First-principles data

LAK on r2SCAN geometries predicts that an O atom (bonded to 2 In and 1 Ga; 3.07 Å from the defect) at an O vacancy (charge +2; the missing O was bonded to 2 In, 1 Ga and 1 Zn; nearest metals Zn at 2.5 Å, In at 2.5 Å, Ga at 2.7 Å, In at 2.8 Å and Zn at 3.1 Å) in amorphous InGaZnO4 (remark: such values missed their lab check; a learned potential made the glass) has a quadrupole coupling C_Q of ¹⁷O of 5.74 MHz.

r2SCAN ΔSCF on r2SCAN+rVV10 geometries gives a B atom (bonded to 3 Cl, and to O of the surface) of intact adsorbed BCl3 on dehydrated amorphous SiO2 with strained, exposed Si sites and 1.4 free OH/nm² (θ = 0.69 nm⁻²) (remark: its lab check passed, but had no case like this; one small patch, and a learned potential made the glass; the surface is metastable, as it has a lower form; at best metastable, as a reacted form is lower) a core-level B 1s binding energy (from the vacuum level of the adsorbate-free surface, calibrated to one measured line) of 198.90 eV.